{"compound": "HgAgNi8La4Sb6", "space_group": "I-42m", "method": "WC", "density of states within about 0.4 eV of the Fermi level [states/eV per atom]": 0.592}
{"compound": "ZnMg3Cd4S2Te6", "space_group": "Cm", "method": "DFT (r2SCAN)", "shortest distance from Mg to its first shell of neighbours [Å]": 2.607, "longest distance from Mg to its first shell of neighbours [Å]": 2.824}
{"compound": "LaCaPTe", "space_group": "R3m", "method": "hybrid DFT (HSE06)", "mean electron mass [electron masses]": 0.36}
{"compound": "PtYCd2", "space_group": "Cmcm", "method": "PET-OMat-S (machine-learned potential)", "bulk modulus [GPa]": 81}
{"compound": "Al2GaNi4Y", "space_group": "R-3m", "method": "MACE-MPA-0 (machine-learned potential)", "bulk modulus [GPa]": 108}
{"compound": "ZnPtTaLi", "space_group": "F-43m", "method": "DFT (LDA)", "elastic constant C44 [GPa]": 136.8, "Poisson's ratio (Hill average)": 0.308, "longitudinal speed of sound in a polycrystal [km/s]": 4.684, "transverse speed of sound in a polycrystal [km/s]": 2.469, "elastic Debye temperature [K]": 342.1}
{"compound": "SrPbSSe", "space_group": "R3m", "method": "SCAN+rVV10", "energy of formation [eV per atom]": -1.49}
{"compound": "GaZnSiN3", "space_group": "Cc", "method": "DFT (LDA)", "energy of formation [eV per atom]": -0.95}